Computed values

We ran RPBE ΔSCF on r²SCAN+rVV10 geometries on a W atom (in Cl4W; bonded to 4 Cl, and to 4 W of the surface) of reacted WCl6 (split into Cl4W (on W) and 2 × Cl (on W)) on bare W(110) (coverage 0.88 per nm²) (remark: its lab check passed, but had no case like this; other products may be lower; less sure for a transition metal in a compound) and found that its EB(W 4f7/2) (EF = 0, calibrated to one experimental line) is 31.65 eV and its W 4f7/2 core-level shift with respect to the substrate line is 0.26 eV.
We ran HSE06 ΔSCF on r²SCAN+rVV10 geometries on a W atom (bonded to 4 N, and to O of the surface) of intact adsorbed W(NtBu)2(NMe2)2 on pristine MgO (100) facet (0.57 nm⁻² coverage) (remark: its lab check passed, but had no case like this; its calibration, in a metal, may not carry over; less sure for a transition metal in a compound) and found that its W 4f7/2 BE (vs. E_vac of the adsorbate-free surface, one-point calibration to experiment) is 38.09 eV.
When a W atom (in Cl4W; bonded to 4 Cl, and to O and 2 Ru of the surface) of reacted WCl6 (split into Cl4W (on O and Ru) and 2 × Cl (on Ru)) on Ru(0001)-(2×2) with 0.25 ML of O in hcp sites (0.99 nm⁻² coverage) is calculated with RPBE ΔSCF on r²SCAN+rVV10 geometries (remark: its lab check passed, but had no case like this; its calibration, in a metal, may not carry over; other products may be lower; less sure for a transition metal in a compound), the EB(W 4f7/2) (EF = 0, calibrated to one experimental line) is 32.76 eV.
We ran PBEsol ΔSCF on r²SCAN+rVV10 geometries on a W atom (bonded to 6 F, and to Al of the surface) of intact adsorbed WF6 on clean Al(111) (0.91 nm⁻² coverage) (remark: its lab check passed, but had no case like this; partly dissociated, with a bond stretched by over 18%; its calibration, in a metal, may not carry over; at best metastable, as a reacted form is lower; about the mean of a spin-split line; less sure for a transition metal in a compound) and found that its EB(W 4f7/2) (EF = 0, calibrated to one experimental line) is 33.28 eV.
When a W atom (in F5W; bonded to 5 F, and to As of the surface) of the adsorbed product of the step WF6 → WF5* + F* on pristine InAs (110) facet (0.64 nm⁻² coverage) is calculated with HSE06 ΔSCF on r²SCAN+rVV10 geometries (remark: its lab check passed, but had no case like this; its calibration, in a metal, may not carry over; the product may have lower forms; less sure, as electrons probably drifted into a level that the hole pulls down; less sure for a transition metal in a compound), the W 4f7/2 BE (vs. E_vac of the adsorbate-free surface, one-point calibration to experiment) is 40.43 eV.
When a W atom (bonded to 1 H at 1.85 Å and 10 W at 2.74 to 3.23 Å; bonded to the added H; 3.1 Å into the electrode from the electrode's outer plane that the polarization points away from) at interstitial H (3.0 Å into the electrode from the electrode's outer plane that the polarization points towards) in a stack of orthorhombic Hf0.5Zr0.5O2 sandwiched between W(001) electrodes is calculated with LAK ΔSCF on r²SCAN geometries (remark: atoms' shifts narrowly missed their lab check; one small model of the interface), the W 4f7/2 core-electron binding energy (CEBE) from the Fermi level, with one-line calibration to experiment is 31.19 eV and the W 4f core-level shift relative to the mean binding energy inside the defect-free electrode is 0.18 eV.
When a W atom (in F5W; bonded to 5 F, and to 2 O of the surface) of reacted WF6 (split into F5W (on Ga and O) and F (on Ga)) on clean β-Ga2O3(010) surface (0.73 nm⁻² coverage) is calculated with PBEsol ΔSCF on r²SCAN+rVV10 geometries (remark: its lab check passed, but had no case like this; the surface is metastable, as it has a lower form; its calibration, in a metal, may not carry over; other products may be lower; less sure, as electrons probably drifted into a level that the hole pulls down; functionals disagree widely; less sure for a transition metal in a compound), the W 4f7/2 BE (vs. E_vac of the adsorbate-free surface, one-point calibration to experiment) is 42.33 eV.
When a W atom (bonded to 5 Cl, and to 3 Cu of the surface) of intact adsorbed WCl5 on clean Cu(111) (1.14 nm⁻² coverage) is calculated with r²SCAN ΔSCF on r²SCAN+rVV10 geometries (remark: its lab check passed, but had no case like this; may be in another magnetic state; its calibration, in a metal, may not carry over; less sure for a transition metal in a compound), the EB(W 4f7/2) (EF = 0, calibrated to one experimental line) is 31.33 eV.
We ran PBEsol ΔSCF on r²SCAN+rVV10 geometries on a W atom (in Cl2OW; bonded to O and 2 Cl, and to 2 O of the surface) of reacted WOCl4 (split into Cl2OW (on Al and O) and 2 × Cl (on Al)) on clean (0001)-oriented α-Al2O3 surface (0.73 nm⁻² coverage) (remark: its lab check passed, but had no case like this; its calibration, in a metal, may not carry over; other products may be lower; less sure, as electrons probably drifted into a level that the hole pulls down; less sure for a transition metal in a compound) and found that its W 4f7/2 BE (vs. E_vac of the adsorbate-free surface, one-point calibration to experiment) is 40.32 eV.
When a W atom (in C5O5W; bonded to 5 C, and to Ti of the surface) of the adsorbed product of the step W(CO)6 → W(CO)5* + CO* on pristine TiN (100) facet (0.86 nm⁻² coverage) is calculated with RPBE ΔSCF on r²SCAN+rVV10 geometries (remark: its lab check passed, but had no case like this; the program warned about the relaxation's electronic state; its calibration, in a metal, may not carry over; the product may have lower forms; less sure for a transition metal in a compound), the EB(W 4f7/2) (EF = 0, calibrated to one experimental line) is 31.23 eV.
When a W atom (in a molecule with no bond to the surface; bonded to 4 N) of intact adsorbed W(NtBu)2(NMe2)2 on α-cristobalite SiO2(101) with 2.4 OSiMe3 and 2.4 OH per nm² (coverage 0.61 per nm²) is calculated with PBEsol ΔSCF on r²SCAN+rVV10 geometries (remark: its lab check passed, but had no case like this; one of several forms of this termination; its calibration, in a metal, may not carry over; less sure for a transition metal in a compound), the W 4f7/2 BE (vs. E_vac of the adsorbate-free surface, one-point calibration to experiment) is 37.19 eV.